MS0 run on InGaAl₂N₄ in I4̄, +1.5% biaxial strain in the (001) plane finished: energy relative to the unstrained cell = 3.793 meV/atom, mean in-plane stress, positive in tension = 3.451 GPa
GGA-PBEsol run on L12 PtAu3 in Pm-3m finished: phonon-limited resistivity at 300 K = 4 μΩ cm
LDA run on GaAlAs2 in P3m1, +1.5% biaxial strain in the (0001) plane finished: volume = 23 Å³/atom
LDA run on LaYH₄ in P4/mmm, 1 + 1 superlattice finished: bulk modulus = 80 GPa
r²SCAN run on AgAlS₂ in P6₃/mmc finished: density = 4.202 g/cm³, mean distance to the nearest neighbour = 2.372 Å, lattice constant a = 3.530 Å, lattice constant c = 14.58 Å, mean distance from the Ag site to its 2 nearest neighbours = 2.360 Å; vs experimental value: AgAlS2 (chalcopyrite, I-42d): density = 3.94 g/cm³
GGA-PBEsol run on Sc₄Ir in P1̄ finished: volume = 21 Å³/atom
LDA run on NbW₂C in Cmcm finished: density of states within about 0.2 eV of the Fermi level = 0.575 states/eV per atom
r²SCAN run on CuAu-ordered CuInS2 in P-4m2, +2% biaxial strain in the (100) plane finished: energy relative to the unstrained cell = 6.793 meV/atom, mean in-plane stress, positive in tension = 2.531 GPa
HISS run on YMgAl₄ in F4̄3m finished: lowest optical phonon at the zone centre (negative if imaginary) = 151.7 cm⁻¹
GGA-PBEsol run on Ca₂Pd₂Sn in Immm finished: energy of formation = -0.8 eV/atom
GGA-PBEsol run on CoAl4 in I4/mmm, +2.25% shear strain between [110] and [001] finished: electron-phonon coupling constant λ = 0.326, electrons' mean free path at 300 K = 12.54 nm
r²SCAN run on Ca₃SeC₃ in Cmmm, +0.5% uniaxial strain along [010] (remark: without LO-TO splitting) finished: top optical phonon = 1673 cm-1
GGA-PBEsol run on K₂ZnGeCl₆ in R3, -1.5% biaxial strain in the (10-10) plane finished: energy relative to the unstrained cell = 0.298 meV/atom, mean in-plane stress, positive in tension = -0.102 GPa
r2SCANh run on SrTiF₅ in C2/c finished: volume = 16 Å³/atom
optB86b-vdW run on Y₂GeC in R3̄m finished: density of states within about 0.2 eV of the Fermi level = 0.327 states/eV per atom, mean Fermi velocity = 5.425 10⁵ m/s
GGA-PBEsol run on Ba₃Al₄O₉ in R3̄m finished: energy of formation = -2.9 eV/atom
PET-OMat-S (machine-learned potential) run on chalcopyrite LiInTe₂, +1.6% biaxial strain in the (110) plane finished: volume = 35 Å³/atom
r2SCAN+D3(BJ) run on Zr₄Al in I4/m finished: volume = 21 Å³/atom
BEEF-vdW run on MoPt₃Al₂ in P4/mmm, on the lattice of MoRh3Al2 finished: density of states within about 0.2 eV of the Fermi level = 0.647 states/eV per atom
r²SCAN run on LaNi₃ZnAl in P2/m finished: electron-phonon coupling constant λ = 0.377, electrons' mean free path at 300 K = 5.253 nm
GGA-PBEsol run on Cu₃O in P6₃22, on the lattice of Cu3N finished: density of states within about 0.2 eV of the Fermi level = 0.198 states/eV per atom
optB88-vdW run on TaV₃CN in Cm (remark: doubtful: the cells may differ in a second way, such as a distortion that only some of them made, so their differences needn't come from the stated change) finished: density of states within about 0.2 eV of the Fermi level = 0.561 states/eV per atom
DSH run on InGa₃Te₃Se in P3m1, -1.5% biaxial strain in the (0001) plane finished: calculated smallest direct gap = 1.900 eV
r2SCAN+rVV10 run on CaInN in P4/nmm finished: density of states within about 0.2 eV of the Fermi level = 0.115 states/eV per atom